Calculated properties

We ran DFT (PBEsol) on In5AlP4As2 in P3m1 and found that its bulk elastic modulus is 65 GPa.
When ordered VSi₀.₅Ge₀.₅ in P2₁, No. 4 is calculated with DFT (r2SCAN), the ΔE_f is -0.35 eV per atom.